| Compound | Symmetry | Functional | Result |
|---|---|---|---|
| C2H7AgN6O | P21/c | r2SCAN+rVV10 | bulk elastic modulus 28 GPa |
| Sc2TiRu3 | P4/mmm | r2SCAN | electric field gradient V_zz at Sc -0.26 ×10²¹ V/m²; electric field gradient asymmetry η at the scandium nucleus 0.00; absolute value of eQV_zz/h at the scandium nucleus 1.36 MHz; max. NQR freq. (Sc) 0.292 MHz; electric field gradient V_zz at Ti -0.12 ×10²¹ V/m²; electric field gradient asymmetry η at the titanium nucleus 0.00 |
| Cr1 In5 Mg1 | P4/mmm | r2SCAN | ρλ product along the least favorable axis 15.7 ×10⁻¹⁶ Ω m²; degree of spin polarization of the current 3 % |
| Ag1 La1 Rh1 Sn2 | P4/nmm | r2SCAN | electric field gradient V_zz at Ag -2.61 ×10²¹ V/m²; electric field gradient asymmetry η at the silver nucleus 0.00 |
| NiTi2O2(PO4)2 | P21/c | r2SCAN+U | depth of the opposite-spin VBM below the overall VBM 0.16 eV; E_CBM(opposite spin) − E_CBM 0.01 eV |
| CsRb2Ca2Cl7 | I4/mmm | r2SCAN+rVV10 | VB1–VB2 splitting 0.00 eV |
| Cs1 Gd1 O12 P4 | P21/c | r2SCAN | absolute value of eQV_zz/h at the gadolinium nucleus 364 MHz; max. NQR freq. (Gd) 199 MHz |
| Br4 O3 U2 | C2/m | HSE06 | calculated electronic band gap 2.79 eV |
| CmCd3P3 | P63/mmc | r2SCAN | energy separation to the next valence band of the same spin 0.00 eV |
| Na4 Np1 S5 | I4/m | r2SCAN | Bader volume averaged over Na sites 9.1 Å^3; Bader volume averaged over Np sites 17.7 Å^3; Bader volume averaged over S sites 33.5 Å^3 |
| Au1 Cs1 Te3 U1 | Cmcm | HSE06 | calculated electronic band gap 1.32 eV |
| MgMn5Se6 | C2/m | r2SCAN shifted to the HSE06 gap | static refractive index n(0) 2.77; ε_∞ 7.68; refractive index at 589 nm 3.01; long-wavelength birefringence 0.034; birefringence value (Δn) at λ = 589 nm 0.077; lowest photon energy with direct absorption coefficient α_dir ≥ 1 μm⁻¹ 2.79 eV |